| Formula | Space group | Functional | Shortest Nb–neighbor distance in the first coordination shell [angstrom] | First-shell Nb bond distance (max.) [angstrom] |
|---|---|---|---|---|
| ordered Ta0.5Nb0.5N | P2/m, #10 | LDA | 2.181 | 2.226 |
| HfNbTi2O8 | Pm, #6 | PBE | 1.958 | 2.062 |